DFT (LDA) run on YGaN2 (space group P-4m2, No. 115) finished: mean atomic volume = 14.2 Å^3/atom